* PtGaAl$_{4}$(110) [I4$_{1}$/amd], t$_{film}$ = 4.2 Å: r²SCAN surface energy 1.27 J/m²
* Mg$_{8}$SiSn$_{3}$(111) [Pm$\bar{3}$m], t$_{film}$ = 11.5 Å: r2SCAN+D3(BJ)-ATM+SOC surface energy 0.65 J/m²
* Y$_{2}$PdGe(110) [P2$_{1}$/m], t$_{film}$ = 10.0 Å: BLYP (remark: doubtful: it includes the strain energy of another functional's geometry) surface energy 1.21 J/m²
* LaScAgGa [F-43m], (110) surface, 5.1 Å film: PET-MAD-S 1.6 (machine-learned potential) surface energy 0.87 J/m²
* MgScPtAu(110) [F$\bar{4}$3m], t$_{film}$ = 9.2 Å: r²SCAN surface energy 1.19 J/m²
* LaRhAsF [P4/nmm], (101) surface, 10.9 Å film: AM05 (remark: doubtful: it includes the strain energy of another functional's geometry) surface energy 0.99 J/m²
* Sc4CS3 [I4/mmm], (100) surface, 10.1 Å film: HSE06 (remark: doubtful: it includes the strain energy of another functional's geometry) surface energy 0.60 J/m²
* CsVCl$_{6}$(110) [F$\bar{4}$3m], t$_{film}$ = 7.1 Å: LDA (remark: doubtful: it includes the strain energy of another functional's geometry) surface energy 0.08 J/m²
* CrAl(110) [P4/nmm], t$_{film}$ = 12.6 Å: HSE06 (remark: doubtful: it includes the strain energy of another functional's geometry) surface energy 2.07 J/m²
* Ru4RhNi [P3m1], (11-20) surface, 6.7 Å film: HISS (remark: doubtful: it includes the strain energy of another functional's geometry) surface energy 3.31 J/m²
* HgP$_{2}$(001) [P4$_{3}$2$_{1}$2], t$_{film}$ = 9.8 Å: HISS (remark: doubtful: it includes the strain energy of another functional's geometry) surface energy 0.41 J/m²
* SrBiO2Br [P21/m], (110) surface, 10.8 Å film: r2SCAN+rVV10 surface energy 0.56 J/m²
* Ti$_{4}$C$_{2}$GeSn(11$\bar{2}$0) [P$\bar{6}$m2], t$_{film}$ = 4.7 Å: vdW-DF (remark: doubtful: it includes the strain energy of another functional's geometry) surface energy 2.09 J/m²
* MgTaPt$_{2}$(110) [P4/mmm], t$_{film}$ = 10.1 Å: HISS+SOC (remark: doubtful: it includes the strain energy of another functional's geometry) surface energy 2.18 J/m²
* Na3CoO2 [P42/mnm], (100) surface, 13.9 Å film: SevenNet-0 (machine-learned potential) surface energy 0.36 J/m²
* Nb$_{4}$NiAs(101) [P4/mcc], t$_{film}$ = 3.9 Å: r²SCAN surface energy 1.95 J/m²